monoclinic aluminum niobate (C2/m) ((001) biaxial strain, ε_∥ = +2%, ε_⊥ = 0) was studied in PET-MAD-S 1.6+D3(BJ) (machine-learned potential), where its energy relative to the unstrained cell equals 12.47 meV/atom and its mean in-plane stress, positive in tension equals 8.142 GPa.

Within DFT (r2SCAN), Al2TiSi (I-4m2) (remark: doubtful) is found to have a phonon-limited resistivity at 300 K of 34.3 μΩ cm.